{"formula": "monoclinic hafnium oxide", "sg": "P2₁/c, monoclinic", "case": "interstitial fluorine (Fᵢ), total spin moment of 1 μB in the 0 charge state and 0 μB in the -1 charge state, with a metastable structure in the 0 charge state", "xc": "DD-r2SCAN", "remark": "such barriers missed their lab check, and real ones can be far lower", "electron capture barrier Eb (classical, CCD, initial charge state q = 0) [eV]": 1.42, "Marcus activation energy for electron capture by the defect in charge state 0 [eV]": 1.67}
{"formula": "the reaction CHOH* → COH* + H* on Mo(321)", "xc": "rev-vdW-DF2", "remark": "not checked against measurements", "energy of reaction with all species adsorbed separately [eV]": -0.74}
{"formula": "bimolecular gas-phase abstraction step SiH₃ + MoO₂I₂ → SiH₃I + MoO₂I", "xc": "CCSD(T)//ωB97X-D3(BJ)", "remark": "the same calculation in ωB97M-V missed its lab check on transition metals' reaction enthalpies", "ΔrH(298 K) [kJ/mol]": -23.9}
{"formula": "Si–Pb pair (neutral atoms, isolated)", "case": "lowest-lying state found, measured from the free-atom dissociation limit", "xc": "scalar-relativistic PBE0", "remark": "not checked against measurements; lacks spin-orbit coupling, which matters here", "interatomic potential at 1 Å [eV]": 138.0, "interatomic potential at 1.1 Å [eV]": 88.51, "interatomic potential at 1.2 Å [eV]": 57.64, "interatomic potential at 1.3 Å [eV]": 37.77, "interatomic potential at 1.4 Å [eV]": 24.61, "interatomic potential at 1.5 Å [eV]": 15.73}
{"formula": "amorphous InGaZnO₄ cooled from the melt at 3 K/ps", "case": "O atom (bonded to 2 In, 1 Ga and 1 Zn; 3.83 Å from the defect) at interstitial H (charge -1; as H on metal; nearest metals Zn at 1.8 Å, In at 2.0 Å, Zn at 2.1 Å, Ga at 3.1 Å and Ga at 3.4 Å)", "xc": "HSE06 on r2SCAN geometries", "remark": "such values missed their lab check; a learned potential made the glass; usually not the lowest form at this charge; includes a lasting rearrangement of the glass; the sign means little, as η is near 1", "C_Q (e²qQ/h) of ¹⁷O [MHz]": -2.92}
{"formula": "reaction Ru(C2H5)Cp(CO)2* → Ru(cyclo[CCHCHCHCH])(C2H5)(CO)2* + H* on Ru(0001) precovered with 3.8 NH per nm²", "case": "in-plane cell area 1.59 nm²", "xc": "optB88-vdW//rev-vdW-DF2", "remark": "the same calculation in rev-vdW-DF2 missed its lab check on clean surfaces' barriers; the barrier may be too high, as the path starts above the reactants' lowest state", "energy barrier for the surface reaction from the adsorbed initial state [eV]": 0.65, "Ea,app (from the gas-phase reactant) [eV]": -1.60, "ETS(covered) − ETS(clean), both relative to the gas phase [eV]": 0.74}
{"formula": "surface reaction SiI₂CH₃_ads → SiICH₃_ads + I_ads on single-crystal Cu(111)", "xc": "optB88-vdW//rev-vdW-DF2", "remark": "not checked against measurements", "energy of reaction with all species adsorbed separately [eV]": 0.64}
{"formula": "the gas-phase dissociative electron attachment e⁻ + Si(nPr)(OMe) → Si(OMe)⁻ + nPr", "xc": "r2SCAN-D4//ωB97X-D3(BJ)", "remark": "not checked against measurements", "thermochemical threshold at 0 K [eV]": 2.07}
{"formula": "tungsten disilicide", "sg": "I4/mmm, tetragonal", "case": "randomly distributed P_Si substitutional defects, 3.2 defects per 100 lattice sites, i.e. 5% of the Si sublattice", "xc": "r2SCAN on PBEsol geometries", "approximate relative contribution of tungsten to the PDOS at EF [%]": 71, "approximate relative contribution of silicon to the PDOS at EF [%]": 26, "approximate relative contribution of phosphorus to the PDOS at EF [%]": 3}
{"formula": "dimerized Si(100)-(2×1) surface saturated with one H atom per dimer atom", "case": "reaction Si-H* + Si3H8 → Si-SiH3* + SiH3(SiH3), A = 1.18 nm² per cell", "xc": "r2SCAN+rVV10", "length of the new Si-Si bond in the product [Å]": 2.34}
{"formula": "fcc rhodium (111) junction containing 3.6 fluorine atoms per square nanometre at the interface", "case": "bottom layer named first, in-plane close-packed rows parallel, upper lead aligned with lower lead", "xc": "LDA + Landauer transport", "remark": "the same calculation in r2SCAN missed its lab check on sharp joins of pure metals; an idealized interface; its magnetic state is unsure", "specific resistance, ↑ spin channel only [fΩ m²]": 0.335, "AR_↓ [fΩ m²]": 0.335}
{"formula": "the gas-phase reaction InMe2(OCH2CF3) → InMe2 + OCH2CF3", "xc": "CCSD(T)//PBE0-D3(BJ)", "remark": "not checked against measurements", "bond dissociation enthalpy at 298 K [kJ/mol]": 370.1}
{"formula": "B19 MoIr", "sg": "Pmma, orthorhombic", "xc": "RPBE", "remark": "not checked against measurements", "Fermi surface area (both spin channels included) [Å⁻²]": 43.9, "average Fermi velocity [×10⁵ m/s]": 6.33, "Fermi-level DOS per atom [states/(eV atom)]": 0.707}
{"formula": "SiOCH model surface of methylated a-SiO₂ (2.8 Si-CH₃/nm², 1.4 OH/nm²)", "case": "reaction EtOH → OEt* + H* (by O-H scission, opening one of the surface's Si-O bonds; EtOH = ethanol), A = 1.45 nm² per cell", "xc": "ωB97M-V//r2SCAN+rVV10 with a CCSD(T) cluster correction", "remark": "r2SCAN+rVV10 missed its lab check on barriers; one patch of a glass that a learned potential made; the slab may have a lower form", "transition-state energy relative to the separated reactants [eV]": 0.25}
{"formula": "CCHCHCHC adsorbed on the Ni (111) facet", "xc": "rev-vdW-DF2", "remark": "this method missed its lab check", "ΔE_form (ref. CH₄(g) and H₂(g)) [eV]": 5.11}
{"formula": "*Al(CH₃)₂ + *TiF₄ → *Al(CH₃)₂F + *TiF₃ on Al-terminated Al₃Ti(110)", "xc": "RPBE//rev-vdW-DF2", "remark": "this method puts whole depositions too far uphill", "energy of reaction with all species adsorbed separately [eV]": 0.42}
{"formula": "yttrium-doped wurtzite Al₀.₇₅Sc₀.₂₅N (8.33% of cation sites)", "case": "(0001)-oriented film at +3% biaxial strain, single Al₃₂Sc₁₂Y₄N₄₈ special quasirandom structure, monodomain", "xc": "r2SCAN+rVV10", "frozen-ion piezoelectric stress coefficient e33 [C/m2]": -0.28, "ion-relaxation contribution to e33 [C/m2]": 3.50, "clamped-ion elastic constant C33 [GPa]": 333}
{"formula": "zirconium nitride", "sg": "Fm3̄m, cubic", "case": "randomly distributed Cl_N substitutional defects, 2.9 defects per 100 lattice sites, i.e. 6% of the N sublattice", "xc": "LDA on PBEsol geometries", "Fermi-level DOS per atom [states/(eV atom)]": 0.34}
{"formula": "amorphous WO₃, OH coverage 4.1 nm⁻² (native WOx model)", "case": "reaction [C2H3O2]* + Hf(NMe2)4 → NMe2* + [C2H3O2]Hf(NMe2)3 (Hf(NMe2)4 = tetrakis(dimethylamido)hafnium) at a full inhibitor layer of acetic acid (bound by AcOH + OH* → C2H3O2* + H2O; 3.4 per nm²), less one molecule per cell,, at a gas pressure of 10 Pa, in a 1.46 nm² simulation cell", "xc": "transition-state theory on rev-vdW-DF2//r2SCAN+rVV10", "remark": "not checked against measurements; from a constrained structure, not a true saddle; may be too low, as electrons probably enter the slab's coarsely sampled conduction band; one patch of a glass that a learned potential made; with estimated vibrations", "log10 of the net turnover frequency in s⁻¹ at 150 °C, neglecting competing reactions": -11.8, "log10 of the net turnover frequency in s⁻¹ at 250 °C, neglecting competing reactions": -10.6, "log10 of the net turnover frequency in s⁻¹ at 350 °C, neglecting competing reactions": -9.8}
{"formula": "Ga-doped tetragonal (P42/nmc) Hf₀.₅Zr₀.₅O₂ with Ga on 6.25% of cation sites and compensating vacancies on 1.56% of O sites", "case": "εxx = εyy = +1% referred to the polar phase's (111) plane, this phase's own lowest-energy orientation, one SQS realization, Hf₁₅Zr₁₅Ga₂O₆₃", "xc": "PBEsol", "remark": "not checked against measurements; the tetragonal cell is distorted, and is tetragonal only on average", "short lattice constant of the pseudocubic cell [angstrom]": 5.060, "intermediate pseudocubic lattice constant [angstrom]": 5.073, "max(apc, bpc, cpc) [angstrom]": 5.184}
{"formula": "anatase (TiO₂)_8 containing 1 substitutional Sn at Ti positions", "case": "-2% biaxially strained (001) film, P4̄2m structure, axes as in the parent anatase cell, a ≤ b, single-domain fixed-strain response at 0 K", "xc": "r2SCAN+rVV10 with PBEsol's Born charges and ε∞", "remark": "this method missed its lab check; its symmetry isn't settled", "through-thickness large-signal dielectric constant κ for a ±1 MV/cm field swing": 23.0, "out-of-plane ΔP at 1 MV/cm [μC/cm²]": 1.95, "volumetric energy storage density (ESD) at 1 MV/cm applied across the film thickness [J/cm³]": 0.98}
{"formula": "WO2Cl2", "sg": "Pmc21", "xc": "rev-vdW-DF2", "remark": "not checked against measurements; has imaginary modes", "enthalpy of formation at 298 K, harmonic phonons, from solid W with O₂ gas at 1 bar and Cl₂ gas at 1 bar [eV atom⁻¹]": -1.719}
{"formula": "amorphous Si2N2O with 1.7 NH2, 3.4 OH and 3.4 NH per nm²", "case": "reaction O-H* + Ru(tmm)(CO)3 → O-Ru(CO)3(tmm·H)* (Ru(tmm)(CO)3 = tricarbonyl(trimethylenemethane)ruthenium) at a full inhibitor layer of (dimethylamino)trimethylsilane (bound by SiMe3(NMe2) + H* → SiC3H9* + C2H7N; 2.5 per nm²), less one molecule per cell,, 1.18 nm² cell, gas at 10 Pa", "xc": "transition-state theory on ωB97M-V//r2SCAN+rVV10", "remark": "not checked against measurements; its edge-sharing tetrahedra may be unusually reactive; one patch of a glass that a learned potential made; the product can fall back, so it assumes a further step that takes 1 s; the slab has a lower form; with estimated vibrations", "log10 of the net turnover frequency in s⁻¹ at 150 °C, neglecting competing reactions": -21.3, "log10 of the net turnover frequency in s⁻¹ at 250 °C, neglecting competing reactions": -18.2, "log10 of the net turnover frequency in s⁻¹ at 350 °C, neglecting competing reactions": -17.4}
{"formula": "first intermediate in the aqueous oxidation of the Ge-S bond of GeH2(OH)-SGeH3 (a cluster model of GeS2) by Br2", "case": "3 further explicit waters, etchant at 1 mol/L, multistep oxidation; at this point: with the bond whole", "xc": "ωB97M-V/SMD//B3LYP-D4", "Wiberg index of the scissile Ge–S bond to the leaving group": 0.81, "central Ge atomic charge (IAO) [e]": 0.94, "IAO-derived partial atomic charge on the S being displaced [e]": -0.27}
{"formula": "amorphous Al2O3 on amorphous InGaZnO4", "case": "O atom (bonded to 1 Ga at 1.78 Å and 2 Zn at 1.95 to 1.96 Å; 4.0 Å from the defect's centre; 1.3 Å into the amorphous InGaZnO4 from the interface) at an O vacancy with added N (charge +2; spin moment 1 μB; 2.6 Å into the amorphous InGaZnO4 from the interface) in a stack", "xc": "HSE06 ΔSCF", "remark": "atoms' shifts narrowly missed their lab check; one small model of the interface; the mean of any spin-split line; includes a wider rearrangement of the stack; atoms move off their sites", "core-level shift (CLS) of O 1s from its mean binding energy inside the pristine (defect-free) amorphous InGaZnO₄ [eV]": 0.74}
{"formula": "van der Waals stack of 7 WS₂ sheets in the order AbA, BcB, CaC, AbA, BcB, CaC, AbA", "case": "site letters run upward through the stack, cations lowercase and anions uppercase", "xc": "r2SCAN+rVV10", "remark": "not checked against measurements", "layer 6 character of the valence-band maximum (bottom layer = 1) [%]": 40, "layer 7 character of the valence-band maximum (bottom layer = 1) [%]": 14, "CBM energy at the K point referenced to the top-surface vacuum level [eV]": -4.316, "contribution of layer 1 from the bottom to the conduction band minimum [%]": 100, "contribution of layer 2 from the bottom to the conduction band minimum [%]": 0.00, "contribution of layer 3 from the bottom to the conduction band minimum [%]": 0.00}
{"formula": "O_N in the TiN(001)/m-HfO₂(010)/TiN(001) stack", "case": "at a depth of 4.2 Å into the electrode from interface 2, bonded to 6 Ti, 9.4×10¹³ cm⁻²", "xc": "HSE06", "remark": "one site in one model; not checked against measurements", "formation energy with EF at the electrode Fermi level, relative to O₂ and N₂ molecules [eV]": -1.59}
{"formula": "orthorhombic germanium selenide", "case": "interstitial oxygen (Oᵢ)", "xc": "r2SCAN+rVV10 with HSE06 band edges", "remark": "a lower state may be missing; a further charge may be stable", "max. stable charge state q [e]": 0.00, "lowest stable defect charge state [e]": -2}
{"formula": "second intermediate in the aqueous cleavage of the B-N bond of B(OH)2-NHB(NH2)2 (a cluster model of boron nitride) by HF with H3O⁺", "case": "3 further explicit waters, etchant at 1 mol/L, its parts already together, associative path; at this point: adduct", "xc": "B3LYP-D4/C-PCM", "B-N bond distance (bond to the leaving group) [angstrom]": 1.643, "length of the new B-F bond [angstrom]": 1.428, "angle between the newly bound group and the leaving group at the reaction center [deg]": 103}
{"formula": "reaction Ta(HN(CH3)2)N* → TaN* + HN(CH3)2* on N-terminated ε-TaN(10-11)", "xc": "r2SCAN+rVV10//rev-vdW-DF2", "remark": "the same calculation in rev-vdW-DF2 missed its lab check", "energy barrier for the surface reaction from the adsorbed initial state [eV]": 0.85}
{"formula": "a-GaZnO (Ga:Zn = 1:1)", "case": "O atom (bonded to 1 Ga and 3 Zn; 2.99 Å from the defect) at interstitial H (charge +1; as a hydroxyl; nearest metals Ga at 2.4 Å, Ga at 2.6 Å, Zn at 2.6 Å, Zn at 2.6 Å and Zn at 2.6 Å)", "xc": "LAK on r2SCAN geometries", "remark": "such values missed their lab check; a learned potential made the glass; includes a lasting rearrangement of the glass", "C_Q (e²qQ/h) of ¹⁷O [MHz]": 3.28}
{"formula": "beta-gallium oxide", "case": "hydrogen–oxygen defect pair (Hᵢ–Oᵢ), q = -1", "xc": "r²SCAN", "remark": "such values missed their lab check", "O 1s binding energy shift relative to defect-free bulk in the initial-state approximation (single atom 3.3 Å from the defect centre) [eV]": -0.14, "initial-state O 1s core-level binding-energy shift relative to the perfect crystal, averaged over 2 atoms 4.4 Å from the defect center [eV]": -0.72}